Calculated properties

DFT-PBEsol predicts that a neutral vacant B site (Vac_B) (site 4 of 4) in MoWB4 (P-3m1) (48-atom cell, from the pure elements) has a defect formation enthalpy ΔH_f of 0.45 eV. DFT-PBEsol gives a (100) slab of FeB-type titanium monosilicide (12.9 Å film) a vacuum work function of 2.98 eV.